Computed values

compound  symmetry  theory  result
Pnma Cs₂S(100)/Fd3̄m Si(100) heterostructure  -  r²SCAN+rVV10 with HSE06 band edges  barrier height for holes going from the film to the substrate -1.36 eV; barrier height for electrons going from the substrate to the film 0.739 eV
P6/mmm MgB₂(0001) deposited on Fm3̄m Yb(100), lattice match 2  -  r²SCAN+rVV10  ideal work of separation (W_sep) 3.50 J m⁻²; minimum atom–atom distance between film and substrate 2.50 Å
junction between In₀.₁₂₅Ga₀.₈₇₅As₀.₈₇₅P₀.₁₂₅ and Al₀.₄₃₇₅Ga₀.₅₆₂₅As₀.₀₆₂₅P₀.₉₃₇₅ (substrate: AlAs₀.₉₃₇₅P₀.₀₆₂₅(001))  -  HSE06 with spin–orbit coupling  barrier height for electrons going from the first layer to the second layer 0.0459 eV; barrier height for holes going from the first layer to the second layer 0.519 eV; calculated bandgap of the first layer 1.22 eV; calculated bandgap of the second layer 1.79 eV
P63/mcm Zr5Al3C(10-11) on P-3m1 Sm2O2Se(01-11)  -  r²SCAN+rVV10  minimum atom–atom distance between film and substrate 1.82 Å; interfacial dipole shift 0.849 eV
Fm3̄m GeTe(100)/P6₃/mmc Li₃P(0001) heterostructure, lattice match 4  -  r²SCAN+rVV10 with HSE06 band edges  barrier height for holes going from the film to the substrate 0.308 eV; barrier height for electrons going from the substrate to the film -0.695 eV
orthorhombic LaTiN₂  Pmmn  DFT-r2SCAN  total magnetic moment per atom 0.00 μB/atom
Fd3̄m Si(110)/R3̄m Bi₂Te₃(0001) heterostructure, lattice match 2  -  r²SCAN+rVV10 with HSE06 band edges  barrier height for holes going from the film to the substrate 0.00233 eV; barrier height for electrons going from the substrate to the film 0.856 eV
strontium in aluminum at 750 K  -  DFT-r2SCAN  free energy of grain boundary segregation -1.58 eV; minimum segregation energy -2.55 eV; volume change per dissolved impurity atom 25.8 Å^3